{"formula": "orthorhombic Bi2 Se9 Sn6", "sg": "Cmcm", "xc": "r²SCAN+rVV10", "⟨q_Bader⟩(Bi) [e]": 1.07, "⟨q_Bader⟩(Sn) [e]": 0.94, "⟨q_Bader⟩(Se) [e]": -0.86}
{"formula": "triclinic Cr3 Te8 V1", "sg": "P-1", "xc": "r²SCAN+rVV10", "⟨q_Bader⟩(Cr) [e]": 0.93, "⟨q_Bader⟩(V) [e]": 1.15, "⟨q_Bader⟩(Te) [e]": -0.49}
{"formula": "monoclinic Ge1 Pt1 Y2", "sg": "P21/m", "xc": "r²SCAN", "⟨q_Bader⟩(Y) [e]": 1.73, "⟨q_Bader⟩(Pt) [e]": -1.98, "⟨q_Bader⟩(Ge) [e]": -1.48}
{"formula": "orthorhombic Ag9 Ga2 Sr3", "sg": "Immm", "xc": "r²SCAN", "⟨q_Bader⟩(Sr) [e]": 1.40, "⟨q_Bader⟩(Ag) [e]": -0.46, "⟨q_Bader⟩(Ga) [e]": -0.05}
{"formula": "silver subfluoride (Ag2F)", "xc": "r²SCAN", "⟨q_Bader⟩(Ag) [e]": 0.37, "⟨q_Bader⟩(F) [e]": -0.75}
{"formula": "tetragonal Bi3 Pd12 Sc1", "sg": "P4/mmm", "xc": "r²SCAN", "⟨q_Bader⟩(Sc) [e]": 1.68, "⟨q_Bader⟩(Pd) [e]": -0.31, "⟨q_Bader⟩(Bi) [e]": 0.66}
{"formula": "Tm4Si2O7S3", "sg": "I41/amd", "xc": "r²SCAN", "⟨q_Bader⟩(Tm) [e]": 2.16, "⟨q_Bader⟩(Si) [e]": 3.32, "⟨q_Bader⟩(O) [e]": -1.61, "⟨q_Bader⟩(S) [e]": -1.33}
{"formula": "orthorhombic Ag1 Br3 Hg1", "sg": "Cmc21", "xc": "r²SCAN+rVV10", "⟨q_Bader⟩(Ag) [e]": 0.52, "⟨q_Bader⟩(Hg) [e]": 0.70, "⟨q_Bader⟩(Br) [e]": -0.41}
{"formula": "Ag2CuTeS4", "sg": "I-4", "xc": "r²SCAN", "⟨q_Bader⟩(Ag) [e]": 0.45, "⟨q_Bader⟩(Cu) [e]": 0.61, "⟨q_Bader⟩(Te) [e]": 1.14, "⟨q_Bader⟩(S) [e]": -0.66}
{"formula": "trigonal F9 Hg2 K3 Na1", "sg": "P-3m1", "xc": "r²SCAN", "⟨q_Bader⟩(K) [e]": 0.92, "⟨q_Bader⟩(Na) [e]": 0.90, "⟨q_Bader⟩(Hg) [e]": 1.44, "⟨q_Bader⟩(F) [e]": -0.73}
{"formula": "tetragonal As1 Cu1 O1 Y1", "sg": "P4/nmm", "xc": "r²SCAN", "⟨q_Bader⟩(Y) [e]": 2.13, "⟨q_Bader⟩(Cu) [e]": 0.20, "⟨q_Bader⟩(As) [e]": -0.91, "⟨q_Bader⟩(O) [e]": -1.42}
{"formula": "Ag2PO3F", "sg": "C2/c", "xc": "r²SCAN", "⟨q_Bader⟩(Ag) [e]": 0.73, "⟨q_Bader⟩(P) [e]": 3.86, "⟨q_Bader⟩(O) [e]": -1.48, "⟨q_Bader⟩(F) [e]": -0.85}
{"formula": "tetragonal Al2 Ga2 La1", "sg": "P4/nmm", "xc": "r²SCAN", "⟨q_Bader⟩(La) [e]": 1.41, "⟨q_Bader⟩(Ga) [e]": -1.70, "⟨q_Bader⟩(Al) [e]": 1.00}
{"formula": "Bi3SeCl7", "sg": "P3m1", "xc": "r²SCAN+rVV10", "⟨q_Bader⟩(Bi) [e]": 1.60, "⟨q_Bader⟩(Se) [e]": -0.64, "⟨q_Bader⟩(Cl) [e]": -0.59}
{"formula": "triclinic C9H14Br4", "sg": "P-1", "xc": "r²SCAN+rVV10", "⟨q_Bader⟩(C) [e]": 0.02, "⟨q_Bader⟩(H) [e]": 0.02, "⟨q_Bader⟩(Br) [e]": -0.11}
{"formula": "rhombohedral Cu3 Ga1 Te4", "sg": "R3m", "xc": "r²SCAN+rVV10", "⟨q_Bader⟩(Cu) [e]": 0.20, "⟨q_Bader⟩(Ga) [e]": 0.62, "⟨q_Bader⟩(Te) [e]": -0.31}
{"formula": "cubic Fe1 Ga1 Nb1 Ru1", "sg": "F-43m", "xc": "r²SCAN", "⟨q_Bader⟩(Nb) [e]": 1.19, "⟨q_Bader⟩(Fe) [e]": -0.30, "⟨q_Bader⟩(Ru) [e]": -1.06, "⟨q_Bader⟩(Ga) [e]": 0.16}
{"formula": "Ta4Nb3Fe", "sg": "P4/mmm", "xc": "r²SCAN", "⟨q_Bader⟩(Ta) [e]": 0.11, "⟨q_Bader⟩(Nb) [e]": 0.10, "⟨q_Bader⟩(Fe) [e]": -0.76}
{"formula": "monoclinic Li4 Mn1 O6 Zn1", "sg": "C2", "xc": "r²SCAN+U", "⟨q_Bader⟩(Li) [e]": 0.90, "⟨q_Bader⟩(Zn) [e]": 1.50, "⟨q_Bader⟩(Mn) [e]": 1.99, "⟨q_Bader⟩(O) [e]": -1.18}
{"formula": "triclinic C9H18F3O3STe2", "sg": "P-1", "xc": "r²SCAN+rVV10", "⟨q_Bader⟩(C) [e]": 0.14, "⟨q_Bader⟩(H) [e]": 0.03, "⟨q_Bader⟩(O) [e]": -1.40, "⟨q_Bader⟩(Te) [e]": 0.52, "⟨q_Bader⟩(S) [e]": 3.51, "⟨q_Bader⟩(F) [e]": -0.68}
{"formula": "rhombohedral Cs1 Lu1 S2", "sg": "R-3m", "xc": "r²SCAN+rVV10", "⟨q_Bader⟩(Cs) [e]": 0.78, "⟨q_Bader⟩(Lu) [e]": 2.00, "⟨q_Bader⟩(S) [e]": -1.39}
{"formula": "orthorhombic Ca2 Na1 O4 Rh1", "sg": "Cmmm", "xc": "r²SCAN", "⟨q_Bader⟩(Na) [e]": 0.86, "⟨q_Bader⟩(Ca) [e]": 1.53, "⟨q_Bader⟩(Rh) [e]": 1.21, "⟨q_Bader⟩(O) [e]": -1.28}
{"formula": "Ba2CdZnAs2F2", "sg": "P-4m2", "xc": "r²SCAN", "⟨q_Bader⟩(Ba) [e]": 1.57, "⟨q_Bader⟩(Cd) [e]": 0.45, "⟨q_Bader⟩(Zn) [e]": 0.49, "⟨q_Bader⟩(As) [e]": -1.18, "⟨q_Bader⟩(F) [e]": -0.86}
{"formula": "tetragonal Ca2 Cu1 N1 Rh1", "sg": "P4/mmm", "xc": "r²SCAN", "⟨q_Bader⟩(Ca) [e]": 1.38, "⟨q_Bader⟩(Rh) [e]": -0.36, "⟨q_Bader⟩(Cu) [e]": -1.00, "⟨q_Bader⟩(N) [e]": -1.39}